RuCoB in Fmmm
functional: DFT (PBE)
formation enthalpy: -0.11 eV/atom

NbTe$_{4}$ (niobium tetratelluride) in P4/mcc
functional: DFT (PBEsol)
formation enthalpy: -0.34 eV/atom

InBNAs in P3m1
functional: PET-OMat-S (machine-learned potential)
remark: doubtful: it includes the strain energy of another functional's geometry
formation enthalpy: 0.41 eV/atom

ordered Sc$_{0.5}$Al$_{0.5}$N in Cm
functional: DFT (PBE)
remark: doubtful: it includes the strain energy of another functional's geometry
formation enthalpy: -1.43 eV/atom